First-principles data

1. monoclinic ZrSn2S5Se in No. 8, 2D sheet, 2L: r²SCAN+D3(BJ) harmonic average of the effective mass of holes over crystal directions 0.306 mₑ
2. L1₁-ordered PtCu, substitutional tin impurity at the platinum site (Sn_Pt), sublattice concentration 1/16: DFT (r2SCAN) energy of substitution 0.27 eV
3. cubic V6CrGe in No. 200, neutral vanadium-on-chromium antisite defect, 32-atom supercell, referenced to the pure elements: r²SCAN+rVV10 formation enthalpy -0.20 eV
4. AuSiAs in P1, neutral Si vacancy, 36-atom cell: DFT (r2SCAN) computed E_LUMO − E_HOMO 0.000 eV
5. titanium aluminum carbide 312 MAX phase, substitutional boron impurity at the carbon site (B_C), sublattice concentration 1/16: hybrid DFT (HSE06) density of states within about 0.4 eV of the Fermi energy 0.237 states/eV per atom
6. tetragonal Li2TlGaSe4 in No. 82, neutral gallium vacancy (V_Ga), 64-atom supercell, referenced to the pure elements: DFT-PBEsol formation enthalpy 3.76 eV
7. tetragonal YCuBC(100) slab in No. 129, 8.9 Å thick film: r²SCAN+rVV10 computed E_gap 0.00 eV
8. monoclinic Lu5Ir2(001) slab in No. 15, 3.5 Å thick film: DFT (r2SCAN) average nearest-neighbor distance 2.651 Å, film thickness measured between the outermost atomic centers 3.163 Å, minimum atomic pair distance r_min 2.610 Å
9. NiAs-type aluminum arsenide, substitutional copper impurity at the aluminum site (Cu_Al), 5.56% Cu-doped: DFT (r2SCAN) density of states within about 0.4 eV of the Fermi energy 0.245 states/eV per atom
10. hexagonal Ba5Ga5Sn in No. 187, substitutional lead impurity at the tin site (Pb_Sn), sublattice concentration 1/4: hybrid DFT (HSE06) energy of substitution 0.10 eV
11. rhombohedral Ta5W2(0001) slab in No. 166, 13.0 Å thick film: r²SCAN+rVV10 work function Φ 3.84 eV
12. orthorhombic tantalum pentoxide in No. 63, neutral hydrogen interstitial (H_i), supercell of 42 atoms: DFT (r2SCAN) max. displacement of host atoms 0.163 Å